Calculated properties

Q: What does r2SCAN with HSE06 band edges give for Cd on the Ag site in wurtz-stannite Ag<sub>2</sub>CdGeS<sub>4</sub> (at the chemical potential limit most favorable to the defect) (remark: further charges may be stable)?
A: The defect formation energy at mid-gap is 0.12 eV.

Task: estimate the HSE06 result for the (21-34) rhombohedral Y<sub>3</sub>AlO<sub>6</sub> surface in #148 (outermost layer Y<sub>2</sub>O<sub>3</sub>, subsurface YO<sub>3</sub>, from the bulk band edges).
Answer: valence band maximum below the vacuum level 6.09 eV

Q: What does r2SCAN with HSE06 band edges give for a Br atom occupying a Se lattice site in orthorhombic ordered MgSe<sub>0.8</sub>S<sub>0.2</sub> in #71 (4j site at (0.5, 0, 0.3), most favorable growth conditions for the defect)?
A: The defect formation energy ΔH<sub>D</sub>,q (q = +1, E<sub>F</sub> = E<sub>V</sub>) is -1.87 eV and the defect formation energy ΔH<sub>D</sub>,q (q = 0, E<sub>F</sub> = E<sub>V</sub>) is 0.81 eV.

Q: What does r2SCAN+rVV10 give for the (001) monoclinic HfTe<sub>3</sub> surface in #11 (outermost layer 2 Te, subsurface Hf)?
A: The cleavage energy per unit area is 24.4 meV/Å² and the direction-averaged surface stress (tensile positive) is -0.3 N/m.

Q: What does r2SCAN with HSE06 band edges give for F on O's site in Sr2Bi2O5 in P21/m (site 4f at 0.19 0.51 0.93, in the growth that favours it most)?
A: The defect formation energy at mid-gap is 0.39 eV.

Task: estimate the HSE06 result for the (010) orthorhombic BiO<sub>2</sub> surface in #52 (outermost layer a half-occupied layer of Bi, subsurface O, from the bulk band edges).
Answer: valence band maximum below the vacuum level 6.19 eV

Task: estimate the r2SCAN result for the (001) triclinic K<sub>2</sub>Zn(NH<sub>2</sub>)<sub>4</sub> surface in #2 (outermost layer H, subsurface H, from the bulk band edges).
Answer: E<sub>vac</sub> − E<sub>CBM</sub> 1.60 eV

Task: estimate the HSE06 result for a Sc atom occupying a Hf lattice site next to an Y atom occupying a Zr lattice site in monoclinic ordered Hf<sub>0.5</sub>Zr<sub>0.5</sub>O<sub>2</sub> in #7 (modeled as an ordered alloy) (remark: the host may rearrange around Sc_Hf–Y_Zr(+1)).
Answer: magnetic moment (q = +1) 1 μ_B

Q: What does r2SCAN+U give for cubic MoP<sub>2</sub>O<sub>7</sub> in #205?
A: The magnetic moment per atom is 0.20 μB/atom.

Task: estimate the r2SCAN result for the (110) tetragonal Sc<sub>2</sub>Rh<sub>5</sub>AlB<sub>2</sub> surface in #127 (outermost layer a half-occupied layer of Al, subsurface ScRh<sub>2</sub>).
Answer: E<sub>vac</sub> − E<sub>F</sub> 4.12 eV

Task: estimate the r2SCAN result for the (0001) surface of YNb6Sn6 in P6/mmm (ending in 2 Sn over Sn and, on the other side, ending in Sn over 3 Nb).
Answer: average surface energy 1.35 J/m^2 and half the trace of the mean surface stress tensor (tensile positive) 3.1 N/m

Task: estimate the r2SCAN+rVV10 result for Li2TeBr6 in P-31m.
Answer: area-normalized exfoliation energy 11.7 meV/Å², exfoliation energy 51 meV/atom and exfoliation energy E<sub>exf</sub> referenced to a more stable stacking sequence 12.1 meV/Å²

Task: estimate the r2SCAN result for the (101) tetragonal Sc<sub>3</sub>MgIn<sub>4</sub> surface in #139 (outermost layer a half-occupied layer of Mg, subsurface In).
Answer: magnetic moment within the atomic spheres of the uppermost Sc atoms 0.15 μ_B

Q: What does HSE06 give for Fe on Zn's site in Sr2Zn2O2SeS in P3m1 (site 1c at 2/3 1/3 0.26)?
A: The E(0/+) - E<sub>VBM</sub> is 0.86 eV and the donor ionization energy (0/+) is 2.24 eV.

Q: What does r2SCAN with HSE06 band edges give for a Br atom occupying a Te lattice site in arsenopyrite-type RuSbTe in #14 (at the chemical potential limit most favorable to the defect)?
A: The defect formation energy ΔH<sub>D</sub>,q (q = +1, E<sub>F</sub> = E<sub>V</sub>) is 0.78 eV.

Q: What does DD-RSH-CAM give for a Cl atom occupying an O lattice site in triclinic Pb<sub>2</sub>B<sub>2</sub>O<sub>5</sub> in #1 (Wyckoff position 1a (0.9, 0.43, 0.41)) (remark: further charges may be stable)?
A: The E(−/+) - E<sub>VBM</sub> is 4.04 eV and the E<sub>CBM</sub> - E(−/+) is 0.67 eV.

Q: What does HSE06 give for the (101) beta-K2SO4-type Ba<sub>2</sub>SiO<sub>4</sub> surface (outermost layer 2 O, subsurface Ba, from the bulk band edges)?
A: The E<sub>vac</sub> − E<sub>CBM</sub> is -0.56 eV.

Task: estimate the r2SCAN result for the (001) orthorhombic TiO(SO<sub>4</sub>)·H<sub>2</sub>O surface in #19 (outermost layer O, subsurface OH).
Answer: outward displacement of the outermost O atoms relative to the slab centre 0.20 Å

Task: estimate the r2SCAN result for a neutral missing S atom in hexagonal La<sub>3</sub>CrWO<sub>6</sub>S<sub>3</sub> in #176 (S-rich conditions).
Answer: ΔE<sub>f</sub> without atomic relaxation 2.85 eV and total magnetic moment change ΔM 0.0 μ_B

Q: What does r2SCAN with HSE06 band edges give for S on the Se site in rhombohedral ordered ZnSe<sub>0.8</sub>S<sub>0.2</sub> in #160 (3a site (0, 0, 0.95), most favorable growth conditions for the defect)?
A: The defect formation energy ΔH<sub>D</sub>,q (q = 0, E<sub>F</sub> = E<sub>V</sub>) is 0.08 eV.

Q: What does r2SCAN give for the (0001) NiAs-type TiSb surface (outermost layer a half-occupied layer of Sb, subsurface Ti)?
A: The outward displacement of the outermost Sb atoms relative to the slab centre is 0.09 Å.

Task: estimate the r2SCAN+U result for the (100) triclinic FeSnF<sub>4</sub> surface in #2 (outermost layer F, subsurface Fe, from the bulk band edges).
Answer: E<sub>vac</sub> − E<sub>CBM</sub> 2.84 eV

Q: What does r2SCAN+rVV10 with HSE06 band edges give for Se on the In site in orthorhombic LiInSe<sub>2</sub> in #33?
A: The no-phonon line energy for hole trapping by the defect in charge state -1 is 1.43 eV, the lattice relaxation energy for hole capture by the -1 charge state is 0.44 eV, the mean phonon energy ħω for hole capture at q = -1 is 18 meV, the lower-bound Huang-Rhys factor for capture of a hole by the defect with charge -1 is 23.8, the classical barrier for nonradiative hole capture in charge state -1 is 0.56 eV and the photoluminescence peak energy for radiative recombination of a valence-band hole with the defect in charge state -1 is 0.99 eV.

Task: estimate the r2SCAN+rVV10 result for the (20-3) monoclinic Pb<sub>2</sub>CdO<sub>2</sub>Cl<sub>2</sub> surface in #12 (outermost layer Cl, subsurface O).
Answer: outward displacement of the outermost Cl atoms relative to the slab centre 0.13 Å

Task: estimate the HSE06 result for monoclinic NaOsOCl<sub>4</sub> in #12.
Answer: calculated single-layer band gap 1.62 eV

Task: estimate the HSE06 result for a random substitutional alloy of In<sub>0.222</sub>Al<sub>3.778</sub>C<sub>3</sub> in #166.
Answer: bandgap calculated with spin–orbit coupling (SOC) 2.10 eV and calculated min. direct E<sub>g</sub> (sampled k-points) 2.90 eV

Q: What does DD-RSH-CAM give for a Mn atom occupying a Ca lattice site in zircon-type CaCrO<sub>4</sub>?
A: The E(0/+) - E<sub>VBM</sub> is 2.23 eV and the donor ionization energy (0/+) is 3.33 eV.

Task: estimate the r2SCAN with HSE06 band edges result for a B atom occupying a Ge lattice site in triclinic Ge<sub>7</sub>Si<sub>25</sub> in #1 (1a site (0.87, 0.37, 0.75), most favorable growth conditions for the defect).
Answer: defect formation energy ΔH<sub>D</sub>,q (q = 0, E<sub>F</sub> = E<sub>V</sub>) 1.13 eV and defect formation energy ΔH<sub>D</sub>,q (q = -1, E<sub>F</sub> = E<sub>V</sub>) 1.16 eV

Q: What does r2SCAN with HSE06 band edges give for O vacancy in Ba5Bi2O10 in Cc (site 4a at 0.45 0.42 0.37, in equilibrium with the phases into which the crystal would decompose)?
A: The defect formation energy ΔH<sub>D</sub>,q (q = +2, E<sub>F</sub> = E<sub>V</sub>) is -2.72 eV.

Q: What does HSE06 give for Ag vacancy in K2AgAs3Se6 in P21/c (remark: further charges may be stable)?
A: The acceptor ionization energy (−/0) is 0.46 eV and the E<sub>CBM</sub> - E(−/0) is 1.68 eV.

Q: What does r2SCAN give for the (010) triclinic Rb<sub>2</sub>UO<sub>2</sub>Cl<sub>4</sub>·2H<sub>2</sub>O surface in #2 (outermost layer Cl, subsurface H)?
A: The direction-averaged surface stress (tensile positive) is 0.2 N/m.

Task: estimate the r2SCAN+U result for the (011) surface of BiCo2BP2O10 in P21/m (ending in O over O, O and P).
Answer: surface formation energy 0.95 J/m^2